tetragonal MnAu in P4/mmm, #123 by r²SCAN => atomic volume 16.4 Å³/atom